DFT results

r²SCAN+rVV10 run on an SnS-type monolayer of Pb2SSe (Pb and S above, Pb and Se below), uniform polarization reversal at fixed lattice, at the transition state (remark: not checked against measurements) finished: shortest lead–sulfur distance for 5-coordinate lead = 2.67 Å, largest Pb–S interatomic distance for Pb with 5 neighbours = 3.19 Å, shortest lead–selenium distance for 5-coordinate lead = 2.78 Å, largest Pb–Se interatomic distance for Pb with 5 neighbours = 3.08 Å